Computed values

DFT (PBEsol) run on Nb3Se2S4 in P42/n, (100) surface finished: work function = 5.10 eV
r²SCAN+rVV10 run on Ba11Ga9C60 in Cm, #8 finished: volume per atom = 13.6 Å^3/atom
r²SCAN+rVV10 run on CsLuO2 in R-3m, #166, (10-14)-oriented surface finished: surface energy γ = 0.55 J/m^2
r²SCAN+D4 run on NdGeC6 in P6/mmm, #191 finished: ΔEf = -0.17 eV/atom
hybrid DFT (HSE06) run on stannite Cu2CdGeSe4 in I-42m finished: volume per atom = 23.4 Å^3/atom
r²SCAN+rVV10 run on Bi7RuO8(NO3)8 in Cm, #8 finished: volume per atom = 12.8 Å^3/atom
hybrid DFT (HSE06) run on FeW4(N2)2(N3)22Br in P1 finished: computed lowest direct bandgap = 0.56 eV
DFT (r2SCAN) run on Ba3Ta4O12 in Im-3m, #229 finished: G-modulus = 120 GPa, Young's modulus E = 301 GPa